Computed values

hcp osmium, neutral point defect N_i, (0001)-oriented, in-plane biaxial strain of +1.5%, supercell size 36 atoms by DFT (PBE) → density of states N(E) averaged over approximately E_F ± 0.4 eV 0.584 states/eV per atom
Fe2Co2PdPtMn2 (R3m) by r²SCAN+rVV10 → density of states N(E) averaged over approximately E_F ± 0.4 eV 0.529 states/eV per atom, spin polarisation in the vicinity of the Fermi level -38.97 %, highest spin magnetic moment among all atomic sites 3.654 Bohr magnetons
platinum nickel sulfide PtNiS2 (R3m), neutral point defect Ni_S (next to 3 Ni), 28 atoms/cell by rev-vdW-DF2 → density of states N(E) averaged over approximately E_F ± 0.4 eV 0.598 states/eV per atom
tantalum tungsten molybdenum nitride TaW2Mo2N5 (P-6m2), point defect C_N (next to 6 W), 20% C substitution by DFT (r2SCAN) → density of states N(E) averaged over approximately E_F ± 0.4 eV 0.419 states/eV per atom
ordered Sn0.25Si0.25Ge0.5 (P3m1), vanadium substituting for Sn, +2% biaxial strain in the (0001) plane, 1/9 doping by DFT (LDA) → density of states N(E) averaged over approximately E_F ± 0.4 eV 0.188 states/eV per atom, spin polarisation in the vicinity of the Fermi level 28.92 %, total spin magnetic moment of the cell 1.106 Bohr magnetons, highest spin magnetic moment among all atomic sites 1.044 Bohr magnetons
NbSiC2 (P-4m2) by DFT (PBE) (remark: doubtful) → density of states N(E) averaged over approximately E_F ± 0.4 eV 0.576 states/eV per atom
ordered PtNiGe0.5Si1.5 (Pm), point defect Pd_Pt (site 1 of 2), 12.5% Pd substitution by optB88-vdW → density of states N(E) averaged over approximately E_F ± 0.4 eV 0.262 states/eV per atom
TaWSi2C4 (P3m1) by DFT (PBE) → density of states N(E) averaged over approximately E_F ± 0.4 eV 0.372 states/eV per atom
hafnium oxide Hf6O (P-31c), point defect C_O, 12.5% C substitution by DFT (PBEsol) → density of states N(E) averaged over approximately E_F ± 0.4 eV 0.597 states/eV per atom
rhodium silicide Rh3Si2 (P-3m1) by DFT (r2SCAN) → density of states N(E) averaged over approximately E_F ± 0.4 eV 0.219 states/eV per atom
Pd-Au compound PdAu (R-3m), point defect Pt_Au, 25% Pt doping, in-plane biaxial strain of +1%, (0001) orientation (pseudocubic {111}) by DFT (LDA) (remark: doubtful) → density of states N(E) averaged over approximately E_F ± 0.4 eV 0.940 states/eV per atom
MoReS2Te2 (Imm2), point defect I_S (next to 2 Mo and 1 Re), 1-in-8 replacement by DFT (PBEsol) → density of states N(E) averaged over approximately E_F ± 0.4 eV 0.389 states/eV per atom